compound, symmetry, system, functional, remark, result
elementary step CH3OH* → CH3O* + H* on the N-terminated (10-11) surface of ε-phase TaN, -, -, rev-vdW-DF2, this method missed its lab check, "E_TS − E_IS, with the adsorbed reactant as initial state 0.18 eV; transition-state energy referenced to the vapour-phase reactant -1.31 eV"
zinc-blende AlAs, -, "phosphorus in an interstitial position (P_i), lowest-energy structure on the migration pathway", r²SCAN, a rival form or path lies close; not checked against measurements, "charge-state +1 relaxation volume, Fermi level pinned to the valence band edge 21.8 Å3; relaxation volume at charge +1, Fermi level at the bottom of the conduction band 18.6 Å3"
one copper atom on free-standing monolayer 1H-MoSe2 with a vacancy of one molybdenum and three of its selenium neighbours (cut from the upper face), -, -, RPBE on r²SCAN+rVV10 geometries, not checked against measurements; leaving the opening costs more, "energy barrier for penetration through the sheet from above, measured from the landing site 0.05 eV; activation energy for passing through the sheet from below, starting from the landing site 0.00 eV"
gaseous MnO(OH)2, -, name: dihydroxooxomanganese, ωB97M-V//ωB97X-D3(BJ), -, oxygen 2p content of the orbital containing the added electron in the relaxed negative ion 82 %; manganese 3d content of the orbital containing the added electron in the relaxed negative ion 15 %; root-mean-square (RMS) radius of the orbital occupied by the extra electron in the geometry-optimized anion 1.3 Å
Ge diffusion in the Σ9 symmetric tilt grain boundary of fcc Al with (221) boundary plane and [1-10] tilt axis, -, -, RPBE, the same calculation in r2SCAN missed its lab check, "E_a along [1-10], with any defect formation energy included 0.61 eV; E_a along [11-4], with any defect formation energy included 0.76 eV; activation energy in the easiest direction minus the bulk value -0.52 eV; lowest grain-boundary diffusion activation energy relative to bulk, including the segregation energy -0.75 eV"
an isolated pair of neutral Nb and Cs atoms, -, "lowest electronic state found, head-on collision, by centre-of-mass energy", scalar-relativistic MP2, "not checked against measurements; less sure, as one determinant describes the pair poorly", minimum approach distance at an energy of 1 eV 2.294 Å; minimum approach distance at an energy of 3 eV 2.108 Å; minimum approach distance at an energy of 10 eV 1.833 Å
"MoS2 nanosheet one layer thick, carrying 2.9 F adatoms per square nanometre", -, 1.40 nm² supercell, r²SCAN+rVV10, "a rebuilt layer, which a real surface needn't reach; from a provisional projection; its electronic state is in doubt", "mean ICOHP per F-Mo bond, added F with 1 Mo neighbors -5.66 eV; average F–Mo ICOBI of added F atoms coordinated to 1 Mo 0.73"
gaseous Sn(SMe)4, -, name: tetrakis(methanethiolato)tin, ωB97X-D3(BJ), -, net atomic charge of tin in the Hirshfeld scheme 0.39 e; Hirshfeld charge on each methanethiolato ligand -0.10 e
non-crystalline Ga2O3, -, one He atom, transition-state theory on rev-vdW-DF2 on r²SCAN+rVV10 geometries, not checked against measurements; a learned potential made the glass; uncertain by an order of magnitude or more; a real film may be far more permeable, "log10 permeability in mol/(m s Pa) at 25 °C (dilute-gas limit, median of 5 cells) -39.1; log10 permeability in mol/(m s Pa) at 200 °C (dilute-gas limit, median of 5 cells) -29.7; log10 permeability in mol/(m s Pa) at 400 °C (dilute-gas limit, median of 5 cells) -24.9"
reaction AlH2(EtCp)* → AlH(EtCp)* + H* on Al-terminated RuAl(100), -, -, rev-vdW-DF2, -, Al-H bond length in the transition state (breaking bond) 2.76 Å; magnitude of the TS imaginary frequency with the slab atoms held fixed 48 cm⁻¹; net charge on the adsorbate at the saddle point (Bader partitioning) -1.42 e; zero-point vibrational energy correction to the forward reaction barrier -0.05 eV
an adlayer of atomic I on Ru/Si-terminated CsCl-type RuSi(110), -, 0.97 nm² cell, RPBE//rev-vdW-DF2, not checked against measurements, "E_f per adsorbate at 7.2 nm⁻² (average, referenced to I2(g)) -0.57 eV; E_f per adsorbate at 8.2 nm⁻² (average, referenced to I2(g)) -0.35 eV"
N on O's site with added H near the interface of amorphous HfO2 on amorphous InGa3Zn2O8, -, 6.4 Å into the amorphous InGa3Zn2O8 from interface 1, HSE, one site in one model; a metastable level; the passivant doesn't stay bonded at the defect; its depth differs with its charge; this method missed its lab check, (+1/0) charge transition level above the VBM of amorphous InGa3Zn2O8 0.93 eV
amorphous InGaZnO_x (In/Ga/Zn molar ratio 3/1/2), -, "In atom (bonded to 5 O at 2.01 to 2.15 Å), defect-free quenched configuration #1", r²SCAN, "such values missed their lab check, which had only other elements; a learned potential made the glass", ¹¹⁵In quadrupolar coupling constant C_Q 131 MHz; quadrupolar asymmetry parameter η_Q 0.38
clean (110) facet of W, -, "reaction Ru(tmm)(CO)3 → Ru(tmm)(CO)3* (between the inhibitors; Ru(tmm)(CO)3 = tricarbonyl(trimethylenemethane)ruthenium) at a full inhibitor layer of butanal (bound by butanal → C4H7O* + ½ H2; 4.0 per nm²), less one molecule per cell,, 1.48 nm² supercell, gas pressure 10 Pa", transition-state theory on optB88-vdW//r²SCAN+rVV10, "not checked against measurements; from a constrained structure, not a true saddle; the inhibitors move aside, over an unknown barrier; the top may be a constrained point on the way into the layer; with estimated vibrations", "log₁₀ of the net reaction rate per surface site (s⁻¹) at 150 °C, side reactions ignored -7.8; log₁₀ of the net reaction rate per surface site (s⁻¹) at 250 °C, side reactions ignored -7.0; log₁₀ of the net reaction rate per surface site (s⁻¹) at 350 °C, side reactions ignored -6.4"
bond breaking in a free NiO molecule to give neutral Ni and O atoms, -, -, CCSD(T)//ωB97X-D3(BJ), not checked against measurements; some of this molecule's thresholds have a large triples correction, BDE at 0 K 4.07 eV
a-Al2O3 with a surface OH coverage of 7.2 per nm², -, "reaction C6H6O3P* + H* → C6H6 + HO3P* at a full inhibitor layer of phenylphosphonic acid (bound by PhPO3H2 + OH* → PC6H6O3* + H2O; 3.6 per nm²), surface cell area 1.11 nm²", transition-state theory on ωB97M-V//r²SCAN+rVV10, r2SCAN+rVV10 missed its lab check on layers' densities and losses; a higher saddle may lie on the way; one patch of a glass that a learned potential made; the slab has a lower form, "Arrhenius activation energy of the forward reaction at 250 °C 2.82 eV; log10 of the forward rate constant in s⁻¹ at 250 °C -14.0; decadic logarithm of the reverse reaction rate constant, k in s⁻¹, at 250 °C -18.9"
amorphous InGaZnO_x (In/Ga/Zn molar ratio 1/2/1), -, "In atom (neighbours O at 2.09, 2.11, 2.15, 2.17 and 2.34 Å; nearest metal Ga at 3.04 Å; 4.82 Å from the defect) at an O vacancy (charge +1; the missing O was bonded to 1 In, 1 Ga and 1 Zn; nearest metals Ga at 2.0 Å, Zn at 2.0 Å, In at 2.9 Å, Ga at 3.1 Å and Ga at 3.2 Å)", LAK on r²SCAN geometries, a learned potential made the glass; this form is never the stable one in HSE06, spin-up minus spin-down s-electron count in the atomic PAW sphere 0.003 electrons; atomic p spin population (PAW sphere) 0.000 electrons; net spin of d character in the atom's projector augmented-wave sphere 0.000 electrons
wurtzite AlN, "P63mc, No. 186", silver in an interstitial position (Ag_i), r²SCAN, this charge state isn't settled, Bader charge of the Ag atom in charge state +2 0.27 e; Bader charge of the Ag atom in charge state +1 0.14 e; Bader charge of the Ag atom in charge state -1 -0.98 e
zinc-blende GaAs, F-43m, "Sn on Ga's site, charge +1, no free-carrier scattering, 1e20 defects/cm³", r²SCAN + T-matrix and Boltzmann transport, this method missed its lab check on dopants that give free carriers, ⟨τ_ph-def⁻¹⟩ at 0.5 THz (mass difference only) 0.0057 ns⁻¹; ⟨τ_ph-def⁻¹⟩ at 1 THz (mass difference only) 0.13 ns⁻¹; ⟨τ_ph-def⁻¹⟩ at 1.5 THz (mass difference only) 1.4 ns⁻¹; ⟨τ_ph-def⁻¹⟩ at 2 THz (mass difference only) 14 ns⁻¹; ⟨τ_ph-def⁻¹⟩ at 3 THz (mass difference only) 10 ns⁻¹; ⟨τ_ph-def⁻¹⟩ at 4 THz (mass difference only) 2.3 ns⁻¹
tetragonal SrTiO3, "I4/mcm, No. 140", "magnesium atom occupying a titanium lattice site (MgTi), charge -1, spin 1/2, about C1 symmetry, nucleus: Sr with 12 O at 2.61 to 2.92 Å, 2.61 Å from the atom with the most spin", DD-PBE0 on HSE06 geometries, this charge is never the stable one; some of the distortion may be the host's own; the isotropic part lacks core polarization, a_iso(⁸⁷Sr) 4.33 MHz; ⁸⁷Sr anisotropic hyperfine coupling b (A∥ = a + 2b) -0.32 MHz
cleavage of free SO(OH)2⁺ into SO2(OH) and H with the charge retained on the H fragment, -, parent molecule: sulfurous acid, ωB97M-V//ωB97X-D3(BJ), not checked against measurements, fragmentation energy at 0 K 6.94 eV
transition state of the gas-phase reaction Al(CH3CH(CH3)O)(CH3)2 + SiH(NH2)3 → AlH(CH3)2 + Si(NH2)3(OCH(CH3)2), -, singlet path; second reactant: a molecular model of a hydride on nitride; surface modeled: silicon nitride, ωB97X-D3(BJ), -, distance between the Al and O atoms of the bond being broken 1.85 Å; Mayer bond order (MBO) of the Al–O bond being broken 0.60; distance between the Si and H atoms of the bond being broken 1.87 Å; Mayer bond order (MBO) of the Si–H bond being broken 0.36; bond-forming Al···H distance 1.66 Å; Mayer bond order of the forming Al-H bond 0.58
Cu, "Fm-3m, No. 225", "atomic Se_ads on the (111) face, stepped (557) surface, unreconstructed, close-packed {100}-faceted steps, 12.4 Å terraces, Se adsorbed every 7.6 Å along the step, coordinated to 2 step-edge Cu", GGA-PBEsol, -, height h above the ideal (unrelaxed) step edge 1.46 Å; lateral position relative to the bulk-terminated step edge (lower-terrace side positive) 0.84 Å; shortest selenium-copper distance 2.23 Å
rutile MgF2, "P42/mnm, No. 136", phosphorus atom occupying a fluorine lattice site (PF), DD-RSH-CAM, -, "zero-phonon line energy E_ZPL for capture of an electron by the defect with charge +3 7.47 eV; lattice reorganization energy λ (e⁻ capture, initial q = +3) 2.08 eV; avg. phonon energy (e⁻ capture at q = +3) 60 meV; lower bound on the Huang–Rhys factor S for electron capture in charge state +3 34.5; configuration-coordinate crossing-point barrier for electron capture by the +3 charge state 3.50 eV; luminescence band maximum for radiative capture of an electron by the defect with charge +3 5.39 eV"
"SiO2(101) (α-cristobalite, single SiOH: 4.9 nm⁻²)", -, "surface O atom (bonded to Si, and to Al of the adsorbate; accepting an H bond from O; 0.2 Å below the adsorbate-free surface's top heavy atom) beside the adsorbed product of the step O-AlMe2* + O3 → O-AlMe(CH2-OOOH)* (earlier: AlMe3 monomer binds at O-H and loses Me as CH4), surface coverage 0.61 nm⁻²", r²SCAN on r²SCAN+rVV10 geometries, the product may have lower forms, ground-state Bader charge of O -1.63 e; q_Bader(O) with the core hole (hole charge included) -0.91 e
gaseous Al(C2H5)2(CH3O), -, 10 Pa in 100 Pa N2, unimolecular rate theory on CCSD(T)//PBE0-D3(BJ), the same calculation in ωB97M-V missed its lab check on main-group rates, log10(total rate constant/s⁻¹) for single-step unimolecular thermal decomposition at 100 °C -9.4; log10(total rate constant/s⁻¹) for single-step unimolecular thermal decomposition at 200 °C -4.7; log10(total rate constant/s⁻¹) for single-step unimolecular thermal decomposition at 300 °C -1.6; log10(total rate constant/s⁻¹) for single-step unimolecular thermal decomposition at 400 °C 0.5; T(k_tot = 0.01 s⁻¹) for one-step unimolecular decomposition 285 °C
HfZrO4, Cmmm, W on Hf's site, r²SCAN, this charge state isn't settled, "shortest W–O bond length, q = -2 2.02 Å; W off-site displacement, q = -2 0.14 Å"
amorphous InGaZnO4, -, "Ga atom (neighbours O at 1.90, 1.94, 2.02 and 2.15 Å; H at 1.56 Å; nearest metal Ga at 2.95 Å; 1.56 Å from the defect) at an O vacancy holding one H (charge -1; as H on metal; the missing O was bonded to 2 Ga and 1 Zn; nearest metals Ga at 1.9 Å, Zn at 2.5 Å, Ga at 2.9 Å, Ga at 3.1 Å and In at 3.6 Å)", r²SCAN, "such values missed their lab check; a learned potential made the glass; metals trap two of the electrons, and in HSE06 such forms are almost never as stable as charge +1; includes a lasting rearrangement of the glass", ⁷¹Ga quadrupolar coupling constant C_Q -25.1 MHz; quadrupolar asymmetry parameter η_Q 0.71
CH3CO* → CH2CO* + H* on Ru(10-15), -, -, r²SCAN+rVV10//rev-vdW-DF2, the same calculation in rev-vdW-DF2 missed its lab check, "E_TS − E_IS, with the adsorbed reactant as initial state 0.32 eV"
Nb, Im-3m, "cleavage on the (110) plane, cut between atomic planes 2.34 Å apart", r²SCAN, -, number of broken bonds per unit area 51.8 per nm²; longitudinal modulus along the plane normal 205 GPa
molybdenum in place of an tungsten atom in amorphous W4N, -, unweighted average over sites, PBEsol on r²SCAN geometries, not checked against measurements; a learned potential made the glass, substitution energy with bulk Mo and bulk W as reference states -0.11 eV
"(2×1) Si(100) with Cl on every dimer atom, one each", -, "etch step (*Si)SiCl3 + HCl(g) → *SiH + SiCl4(g) (HCl breaking the last Si-Si back bond; once the site has reacted with 2 HCl), 1.18 nm² supercell", r²SCAN+rVV10, not checked against measurements; includes the strain of a crowded layer; other bonds change too, "energy change of reaction, separated reactants to products after desorption -1.56 eV; E(adsorbed products) − E(separated reactants) -1.95 eV; energy of the desorbed gaseous product relative to its adsorbed state 0.38 eV"